Simulation summary

compound & symmetry & method & V/N [Å^3/atom] \\
\hline
VCu$_{3}$S$_{3}$ & P2 & r2SCAN+rVV10 & 16.9 \\
Cu4GeO4 & I41/a & DFT-r2SCAN & 13.7 \\
WCo$_{3}$N$_{5}$ & I4/mmm & DFT-r2SCAN & 10.9 \\
Cr$_{7}$Ge & C2/m & DFT-r2SCAN & 13.4 \\
GeWO5 & P4/n & r2SCAN+rVV10 & 11.9 \\
VPdSe$_{2}$ & C2/m & DFT-r2SCAN & 18.1 \\
W$_{2}$LaN$_{3}$ & P4/mmm & DFT-r2SCAN & 13.3 \\
W9O3N13 & Cm & DFT-HSE06 & 10.3 \\
ZrFeF$_{7}$ & C2/m & r2SCAN+U+rVV10 & 12.6 \\
NaMnScO3 & R3m & r2SCAN+U & 12.1 \\
Mo$_{8}$O$_{21}$ & Pc & r2SCAN+U & 14.3 \\
BaMg2Te3 & Immm & DFT-r2SCAN & 33.3 \\